r2SCAN gives Zn3HgS4 (Pmn21, No. 31) (remark: signs depend on the cell's orientation) a piezoelectric tensor component e15 of -0.18 C m⁻², a piezoelectric tensor component e24 of -0.18 C m⁻², a piezoelectric tensor component e31 of -0.23 C m⁻², a piezoelectric tensor component e32 of -0.23 C m⁻² and a piezoelectric tensor component e33 of 0.29 C m⁻².

r²SCAN+U and HSE06 predicts that Co3Zn2O8 (P63mc, No. 186) (remark: signs depend on the cell's orientation) has a piezoelectric tensor component e15 of 0.03 C m⁻², a piezoelectric tensor component e31 of 0.23 C m⁻² and a piezoelectric tensor component e33 of 0.05 C m⁻².

r²SCAN+U and HSE06 predicts that KNiP3O9 (R3) (remark: signs depend on the cell's orientation) has a piezoelectric tensor component e11 of 0.06 C m⁻², a piezoelectric tensor component e14 of 0.01 C m⁻², a piezoelectric tensor component e15 of -0.05 C m⁻², a piezoelectric tensor component e22 of -0.07 C m⁻², a piezoelectric tensor component e31 of -0.05 C m⁻² and a piezoelectric tensor component e33 of -0.07 C m⁻².

r²SCAN+rVV10 and r²SCAN gives SnInAsSe (P3m1, No. 156) (remark: signs depend on the cell's orientation) a piezoelectric tensor component e15 of 0.00 C m⁻², a piezoelectric tensor component e22 of 0.05 C m⁻², a piezoelectric tensor component e31 of 0.17 C m⁻² and a piezoelectric tensor component e33 of -0.09 C m⁻².

r²SCAN+rVV10 and r²SCAN gives gamma-SeO2 (remark: signs depend on the cell's orientation) a piezoelectric tensor component e15 of 0.89 C m⁻², a piezoelectric tensor component e24 of 0.34 C m⁻², a piezoelectric tensor component e31 of 0.55 C m⁻², a piezoelectric tensor component e32 of 0.14 C m⁻² and a piezoelectric tensor component e33 of 0.77 C m⁻².

r2SCAN predicts that Na3SrCO7P (P21, No. 4) (remark: signs depend on the cell's orientation) has a piezoelectric tensor component e14 of 0.06 C m⁻², a piezoelectric tensor component e16 of 0.22 C m⁻², a piezoelectric tensor component e21 of 0.07 C m⁻², a piezoelectric tensor component e22 of -0.05 C m⁻², a piezoelectric tensor component e23 of 0.51 C m⁻² and a piezoelectric tensor component e25 of 0.44 C m⁻².

r²SCAN+rVV10 and r²SCAN predicts that Cd2HgS3 (Cc, No. 9) (remark: signs depend on the cell's orientation) has a piezoelectric tensor component e11 of 0.36 C m⁻², a piezoelectric tensor component e12 of -0.37 C m⁻², a piezoelectric tensor component e13 of 0.02 C m⁻², a piezoelectric tensor component e15 of 0.26 C m⁻², a piezoelectric tensor component e24 of 0.26 C m⁻² and a piezoelectric tensor component e26 of -0.35 C m⁻².

r²SCAN+U and HSE06 gives Mn5MgO8 (I-4m2, No. 119) (remark: signs depend on the cell's orientation) a piezoelectric tensor component e15 of -0.05 C m⁻² and a piezoelectric tensor component e31 of 0.01 C m⁻².

r²SCAN+rVV10 and r²SCAN gives ZnAl2Te2Se2 (P1) (remark: signs depend on the cell's orientation) a piezoelectric tensor component e11 of -0.03 C m⁻², a piezoelectric tensor component e12 of -0.03 C m⁻², a piezoelectric tensor component e13 of -0.04 C m⁻², a piezoelectric tensor component e14 of 0.07 C m⁻², a piezoelectric tensor component e15 of -0.02 C m⁻² and a piezoelectric tensor component e16 of 0.00 C m⁻².

r2SCAN gives PtYSb (F-43m, No. 216) (remark: signs depend on the cell's orientation) a piezoelectric tensor component e14 of 0.36 C m⁻².

r2SCAN gives AlInCa2O5 (Cmc21, No. 36) (remark: signs depend on the cell's orientation) a piezoelectric tensor component e15 of 0.23 C m⁻², a piezoelectric tensor component e24 of 0.36 C m⁻², a piezoelectric tensor component e31 of 0.28 C m⁻², a piezoelectric tensor component e32 of 0.20 C m⁻² and a piezoelectric tensor component e33 of 0.98 C m⁻².

r²SCAN+U and HSE06 predicts that Cr2GaInO6 (R3, No. 146) (remark: signs depend on the cell's orientation) has a piezoelectric tensor component e11 of -0.33 C m⁻², a piezoelectric tensor component e14 of -0.03 C m⁻², a piezoelectric tensor component e15 of 0.28 C m⁻², a piezoelectric tensor component e22 of 0.27 C m⁻², a piezoelectric tensor component e31 of 0.22 C m⁻² and a piezoelectric tensor component e33 of -0.78 C m⁻².